Compound, Symmetry, Functional, Remark, Bulk modulus [GPa]
Ti6CN5, P-3m1, PET-OMat-S (machine-learned potential), -, 268
PdCuZn4, C2/m, DFT (PBEsol), -, 133
LaYRu2Co2B4, C222, DFT (PBEsol), -, 133
Mn2InGe, P4/mmm, hybrid DFT (HSE06), doubtful: it relaxed to a cell whose proportions differ from the given one's by over 8%, 64
Ru2Rh4InGa5, I4/mmm, PET-OMat-S (machine-learned potential), -, 177
Ta3Nb5Mo4, I4/mmm, SevenNet-l3i5 (machine-learned potential), -, 203
TaNb5C3, Cm, PET-OMAD-S (machine-learned potential), -, 230
NiCu4Sn, F-43m, PET-OMat-S (machine-learned potential), -, 126